Computed values

Q: What does r²SCAN + T-matrix and Boltzmann transport give for a lanthanum dopant on a carbon site (La_C) in 4H-SiC (4H polytype, off-center La on the hexagonal C site, charge state +3, free-carrier scattering neglected, defect concentration 1×10²⁰ cm⁻³, directionally averaged) (remark: this method missed its lab check on dopants that give free carriers)?
A: The phonon thermal conductivity at 300 K with the defect's mass mismatch but unchanged force constants is 148 W/m·K.

Q: What does HSE06 (partly with r²SCAN force constants) + T-matrix and Boltzmann transport give for an aluminum dopant on an indium site (Al_In) in rhombohedral ZnInGaO4 in R3m (ordered host, 1×10²⁰ defects per cm³ in charge state 0) (remark: the same calculation in r2SCAN missed its lab check; the real, disordered material conducts heat much less well)?
A: The c-axis lattice thermal conductivity κL at 300 K is 16.9 W/m·K.